Simulation summary

r2SCAN+rVV10 predicts that the reaction Mo(cht)(CO)3 → Mo(cht)(CO)2* + CO* (Mo(cht)(CO)3 = tricarbonyl(cycloheptatriene)molybdenum) at a full inhibitor layer of aniline (bound by aniline → C6H6N* + ½ H2; 2.6 per nm²), less one molecule per cell, on pristine Mo(110) (slab cell with a surface area of 1.54 nm²) (remark: not checked against measurements) has a ΔE, separated reactants → adsorbed products of -4.31 eV.

r2SCAN+rVV10//rev-vdW-DF2 predicts that the CHCHCHCHCHCH* + O* → CHCHCHCHCHC* + OH* step on the (111) surface of Rh (remark: not checked against measurements; the slab's lower magnetic state isn't used) has a ΔEr (each adsorbed species calculated separately) of -0.02 eV.